Ir [Fm-3m], cleavage through a sheet of Cr on Ir sites in the (111) plane, 3.91 Cr per nm² or 1 per 4 primitive cells of the plane, neutral cell, cut between atomic planes 2.22 Å apart; r2SCAN meta-GGA (remark: r2SCAN probably overstates the clean faces' magnetism); largest atomic magnetic moment (at a rigid opening of 0.25 Å) 2.60 μB; largest atomic magnetic moment (at a rigid opening of 0.45 Å) 2.70 μB; largest atomic magnetic moment (at a rigid opening of 0.65 Å) 2.77 μB; largest atomic magnetic moment (at a rigid opening of 0.9 Å) 2.81 μB; largest atomic magnetic moment (at a rigid opening of 1.4 Å) 2.86 μB; largest atomic magnetic moment (at a rigid opening of 2.2 Å) 2.87 μB
isolated slab with 6 metal-atom layers built from bulk Fm-3m HfO2 in the (100) orientation, with 2 H2O taken up on each face per 25 Å² cell; LDA on r2SCAN+rVV10 geometries (remark: the same calculation in r2SCAN+rVV10 missed its lab check; the film left that phase as it relaxed, and what it became depends on the search; the bare film was held to its symmetry); energy change from the bare film (per H2O taken up, negative if favorable) -2.849 eV
clean InP(001)-2×4 with mixed dimers, reaction Si2H6(g) → SiH3* + SiH3* (dissociative adsorption; SiH3 goes to the P atom and SiH3 to the In atom) at the two atoms of one dimer (bare In and bare P), 2.77 nm² cell; r2SCAN+rVV10 (remark: this method missed its lab check on barriers; the path's product lies well above the lowest); reverse barrier 0.66 eV
HCl adsorbed on clean Si(100)-p(2×2) with tilted dimers, 5.1 molecules nm⁻², 1.18 nm² cell; HSE06//r2SCAN+rVV10 (remark: a rebuilt layer, which a real surface needn't reach; r2SCAN+rVV10 missed its lab check on level shifts); shift of the vacuum level from the unmodified surface (against the potential deep in the slab) 0.40 eV
formation of W(SiCl2CH3)(CH3)5 from W(CH3)6 and SiCl2 via gas-phase insertion; PBE0-D3(BJ)//ωB97X-D3(BJ) (ωB97X-V for some structures) (remark: the same calculation in ωB97M-V missed its lab check on activation energies); activation enthalpy at 298 K (from separated reactants, singlet path) -15.4 kJ/mol
C on O's site with added H near the interface of amorphous SiO2 on amorphous InGaZnO4, 1.7 Å into the amorphous InGaZnO4 from interface 1; HISS (remark: one site in one model; one charge is only metastable; the passivant doesn't stay bonded at the defect; includes a wider rearrangement of the stack; the same calculation in HSE06 missed its lab check); transition level above valence band of amorphous InGaZnO4 (+3/+2) 3.69 eV
gaseous Mn(OH)(hfac), name: (hexafluoroacetylacetonato)(hydroxo)manganese; ωB97M-V//ωB97X-D3(BJ); change in the cation's energy on relaxing from the neutral's geometry -1.10 eV
bare Cu(111) surface, C atom (bonded to O and 2 C; one of 2 alike) of intact adsorbed 2,2,6,6-tetramethyl-3,5-heptanedione (enol), coverage 0.67 per nm²; RPBE ΔSCF on r2SCAN+rVV10 geometries (remark: its lab check passed, but had no case like this); core-level C 1s binding energy (from the Fermi level, calibrated to one measured line) 285.69 eV
Ni2Al3 [P-3m1], Sn dopant on a Ni site, rich limits set by the pure elements or spontaneous vacancies, ignoring other compounds; optB86b-vdW on r2SCAN geometries (remark: not checked against measurements); solution energy (Ni-rich, Sn from bulk Sn) 3.09 eV; solution energy (Al-rich, Sn from bulk Sn) 1.55 eV
polar Pca2₁ ZrO2 containing Ba on 6.25% of cation sites together with compensating O-site vacancies on 3.12% of O sites, (111) film at 0% biaxial strain, one quasi-random Zr30Ba2O62 cell, lowest unconstrained path found for polarization reversal in 32 formula units; r2SCAN meta-GGA (remark: not checked against measurements); switching barrier 27.6 meV per formula unit
Ga3AlP4 [P-43m], Pd dopant on an Al site, an ordered alloy; r2SCAN meta-GGA (remark: this charge state isn't settled); distance from the Pd atom to its nearest neighbour, P (charge +1) 2.31 Å; displacement of the Pd atom from the lattice site (charge +1) 0.22 Å; distance from the Pd atom to its nearest neighbour, P (charge 0) 2.37 Å; displacement of the Pd atom from the lattice site (charge 0) 0.01 Å; distance from the Pd atom to its nearest neighbour, P (charge -1) 2.34 Å; displacement of the Pd atom from the lattice site (charge -1) 0.14 Å
the third transition state in the aqueous cleavage of the Si-Ge bond of Si(GeH3)3-GeH3 (a cluster model of SiGe) by OH⁻ with N(CH3)4⁺, 3 further explicit waters, etchant at 1 mol/L, its parts already together, associative path; at this point: H transfer; B3LYP-D4/C-PCM; Si-Ge distance (bond to the leaving group) 4.154 Å; magnitude of the imaginary frequency 1375 cm-1
cyclo-CCH2CHCHCH adsorbed on the Hf/N-terminated HfN(100) surface; rev-vdW-DF2; net Bader charge on the adsorbate -1.45 e; work function change on adsorption (one adsorbate per 1.03 nm²) 0.41 eV; highest harmonic wavenumber of the adsorbate 3082 cm-1
AlN(10-10) with all Al on-top sites singly occupied by OH and all N on-top sites by H, band of the bend of OH bonded to Al and Hf (the lower in wavenumber of 2 such; one mode per cell) at the reacting site after the step O-H* + Hf(NMe2)4 → O-Hf(NMe2)3* + HNMe2, 0.9 nm² cell; DFT (PBEsol) (remark: the product may have lower forms; less sure, as it couples to atoms that were held); harmonic wavenumber 624 cm-1
polar orthorhombic HfO2 with Ce substituting for 6.25% of the cations, clamped to the polar phase's (001) plane at +3% biaxial strain, in its own lowest orientation, one quasi-random Hf30Ce2O64 cell; r2SCAN meta-GGA (remark: not checked against measurements); energy relative to the polar Pca21 film -23.5 meV per formula unit
elementary step HBr* → Br* + H* on the Al-terminated Al3Ti(110) surface bearing 8.6 pre-adsorbed Br per nm², 1.4 nm² cell; optB88-vdW//rev-vdW-DF2 (remark: the same calculation in rev-vdW-DF2 missed its lab check on clean surfaces' barriers; the surface itself rearranges; the layer rearranges into a lower form than its reference; the layer has a lower arrangement that the search missed; counts from the reactant's rearranged layer; may include a further rebuilding of the surface); activation barrier from the adsorbed reactant 1.00 eV